Simulation summary

RuAl intermetallic (space group Pm-3m, No. 221), stretched along [111], otherwise unconstrained; DFT-r2SCAN (remark: not checked against measurements; run without spin, though a magnetic state lies lower at the highest stress; approximate; only a few wavevectors were tested); ideal strength (true stress, limited by phonon instability) 23.8 GPa; nominal tensile strain at the onset of instability 14.0 %